Compound & Case & Method & Remark & ρ$_{spin}$ per OH ligand (Hirshfeld) \\
\hline
gaseous HfF2(OH)2⁻ & doublet, anion of: difluorodihydroxohafnium & ωB97X-D3(BJ) & the ion is at best metastable & 0.02 \\